| formula | symmetry | system | functional | remark | result |
|---|---|---|---|---|---|
| ordered W₀.₅Mo₀.₅S₂ | - | sheet, at the lattice parameters of WMoSe₄ | r2SCAN meta-GGA | - | IP 5.74 eV |
| PbSi7 | Cm | - | DFT (PBEsol) | - | mean bond length between the Pb site and its 4 nearest neighbours 2.574 Å |
| trigonal ScCu₂GaO₄ | P3̄m1, trigonal | 3 GPa | r2SCAN meta-GGA | - | electron effective mass m* 0.50 mₑ |
| orthorhombic NiCu₃ | Cmmm, orthorhombic | 1.5 GPa | DFT (PBEsol) | - | atomic volume 11.1 A^3/atom |
| CdI2-type hafnium disulphide | - | ε_biax = +3% in the (0001) plane, all other strains zero | optB88-vdW | - | computed smallest direct gap 1.821 eV |
| tetragonal CdPbBi₂ | P4̄m2, tetragonal | - | DFT-LDA | doubtful | electronic density of states near the Fermi level (within about 0.2 eV) 0.338 states/eV per atom |
| rhombohedral ordered Hg₀.₅Cd₀.₅S₀.₅Te₀.₅ | R3m, rhombohedral | at the lattice parameters of HgZnSTe | DFT (PBEsol) | - | mean nearest-neighbour distance 2.524 Å; mean bond length between the Cd site and its 4 nearest neighbours 2.552 Å |
| ZrTiSi2 | Pmc21 | +2.4% biaxial strain in the (001) plane | DFT-LDA | - | computed band gap E_g 0.00 eV |
| WMo3S8 | Pmm2 | +2.4% biaxial strain in the (010) plane | optB88-vdW | - | computed smallest direct gap 1.165 eV |
| NbW2Mo2 | Fmmm | +2% biaxial strain in the (100) plane | DFT (PBE) | - | electronic density of states near the Fermi level (within about 0.2 eV) 0.499 states/eV per atom |
| Ta2NbSi6 | C222 | -1.5% biaxial strain in the (001) plane, other dimensions held | DFT-LDA | - | electronic DOS g(E_F) 0.367 states/eV per atom |
| rhombohedral V₅C₂N₃ | R3̄m, rhombohedral | at the lattice parameters of Nb₅C₂N₃ | DFT (PBEsol) | - | net spin moment 0.35 μB/atom |